Within DFT-r2SCAN, antimony-121 Mössbauer spectra of Zr4BiSbP2 (P-6m2) is found to have a Sb isomer shift relative to InSb of 1.30 mm/s, a signed quadrupole coupling constant (QCC) of Sb of 2.27 mm/s, an EFG V_zz (Sb) of -5.17 ×10²¹ V/m² and a Sb quadrupolar asymmetry parameter η_Q of 0.00. Antimony-121 Mössbauer spectra of Pd6ZnSb2 (P-62m) was studied in DFT-r2SCAN, where its Sb isomer shift relative to InSb equals 1.21 mm/s, its signed quadrupole coupling constant (QCC) of Sb equals -6.49 mm/s, its EFG V_zz (Sb) equals 14.8 ×10²¹ V/m² and its Sb quadrupolar asymmetry parameter η_Q equals 0.00. Antimony-121 Mössbauer spectra of EuMnSbF (P4/nmm) was studied in DFT-r2SCAN, where its Sb isomer shift relative to InSb equals 1.48 mm/s, its signed quadrupole coupling constant (QCC) of Sb equals 1.51 mm/s, its EFG V_zz (Sb) equals -3.44 ×10²¹ V/m² and its Sb quadrupolar asymmetry parameter η_Q equals 0.28. Within r2SCAN+rVV10, antimony-121 Mössbauer spectra of La3Sb2As (Immm) is found to have a Sb isomer shift relative to InSb of 1.02 mm/s, a signed quadrupole coupling constant (QCC) of Sb of 0.24 mm/s, an EFG V_zz (Sb) of -0.54 ×10²¹ V/m² and a Sb quadrupolar asymmetry parameter η_Q of 0.39. Within DFT-r2SCAN, antimony-121 Mössbauer spectra of SrRhPdSnSb (P4/nmm) is found to have a Sb isomer shift relative to InSb of 1.78 mm/s, a signed quadrupole coupling constant (QCC) of Sb of 0.84 mm/s, an EFG V_zz (Sb) of -1.91 ×10²¹ V/m² and a Sb quadrupolar asymmetry parameter η_Q of 0.00. Within r2SCAN+rVV10, antimony-121 Mössbauer spectra of MgSb2Se4 (C2/m) is found to have a Sb isomer shift relative to InSb of -6.25 mm/s, a signed quadrupole coupling constant (QCC) of Sb of 6.66 mm/s, an EFG V_zz (Sb) of -15.2 ×10²¹ V/m² and a Sb quadrupolar asymmetry parameter η_Q of 0.04. Antimony-121 Mössbauer spectra of Hf10Ga3Sb3 (P-62m) was studied in DFT-r2SCAN, where its Sb isomer shift relative to InSb equals 2.47 mm/s, its signed quadrupole coupling constant (QCC) of Sb equals 4.28 mm/s, its EFG V_zz (Sb) equals -9.77 ×10²¹ V/m² and its Sb quadrupolar asymmetry parameter η_Q equals 0.95. Antimony-121 Mössbauer spectra of KSb(PO4)2 (R-3) was studied in DFT-r2SCAN, where its Sb isomer shift relative to InSb equals 9.32 mm/s, its signed quadrupole coupling constant (QCC) of Sb equals 0.45 mm/s, its EFG V_zz (Sb) equals -1.02 ×10²¹ V/m² and its Sb quadrupolar asymmetry parameter η_Q equals 0.00. Within DFT-r2SCAN, antimony-121 Mössbauer spectra of LaNiRhSbP (P4/nmm) is found to have a Sb isomer shift relative to InSb of 1.98 mm/s. Within r2SCAN+rVV10, antimony-121 Mössbauer spectra of Ba6SbAs2P (P21/c) is found to have a Sb isomer shift relative to InSb of 0.94 mm/s, a signed quadrupole coupling constant (QCC) of Sb of -5.71 mm/s, an EFG V_zz (Sb) of 13.0 ×10²¹ V/m² and a Sb quadrupolar asymmetry parameter η_Q of 0.60. Within r2SCAN+rVV10, the 121Sb Mössbauer spectrum of C21H30CuF6Sb (R3) is found to have a Sb isomer shift relative to InSb of 9.94 mm/s, a signed quadrupole coupling constant (QCC) of Sb of 0.19 mm/s, an EFG V_zz (Sb) of -0.44 ×10²¹ V/m² and a Sb quadrupolar asymmetry parameter η_Q of 0.00. Antimony-121 Mössbauer spectra of La5Si2Sb (I4/mcm) was studied in DFT-r2SCAN, where its Sb isomer shift relative to InSb equals 1.41 mm/s, its signed quadrupole coupling constant (QCC) of Sb equals -2.18 mm/s, its EFG V_zz (Sb) equals 4.97 ×10²¹ V/m² and its Sb quadrupolar asymmetry parameter η_Q equals 0.00. Within r2SCAN+rVV10, antimony-121 Mössbauer spectra of La4SnSb2 (I-42d) is found to have a Sb isomer shift relative to InSb of 1.22 mm/s, a signed quadrupole coupling constant (QCC) of Sb of -3.22 mm/s, an EFG V_zz (Sb) of 7.35 ×10²¹ V/m² and a Sb quadrupolar asymmetry parameter η_Q of 0.21. Within r2SCAN+rVV10, antimony-121 Mössbauer spectra of NiSbTe3 (C2/m) is found to have a Sb isomer shift relative to InSb of -4.15 mm/s, a signed quadrupole coupling constant (QCC) of Sb of 5.06 mm/s, an EFG V_zz (Sb) of -11.5 ×10²¹ V/m² and a Sb quadrupolar asymmetry parameter η_Q of 0.57. The 121Sb Mössbauer spectrum of stibivanite (VSb2O5) (C2/c) was studied in DFT-r2SCAN, where its Sb isomer shift relative to InSb equals -3.85 mm/s, its signed quadrupole coupling constant (QCC) of Sb equals 16.32 mm/s, its EFG V_zz (Sb) equals -37.2 ×10²¹ V/m² and its Sb quadrupolar asymmetry parameter η_Q equals 0.25. Antimony-121 Mössbauer spectra of LiGe3SbTe5 (R3m) was studied in r2SCAN+rVV10, where its Sb isomer shift relative to InSb equals -6.60 mm/s, its signed quadrupole coupling constant (QCC) of Sb equals -1.43 mm/s, its EFG V_zz (Sb) equals 3.25 ×10²¹ V/m² and its Sb quadrupolar asymmetry parameter η_Q equals 0.00.